Calculated properties

Calculations on the reaction Fe(CO)5 → Fe(CO)4* + CO (neutral ligand's displacement) on α-cristobalite SiO<sub>2</sub>(101) with 4.9 single Si-OH groups per nm² (slab model with a 1.63 nm² lateral cell) with r2SCAN+rVV10 yield a TS distance between the Fe and O atoms that become bonded of 2.38 Å, a transition-state interatomic distance of the Fe–C bond broken in the reaction of 2.40 Å and a lower bound on ν<sub>imag</sub> at the transition state of 189 cm-1.